Computed values

formula & symmetry & method & heat of formation [eV atom⁻¹] \\
\hline
V₂Ta₂C₃ & C2/m, no. 12 & r²SCAN & -0.68 \\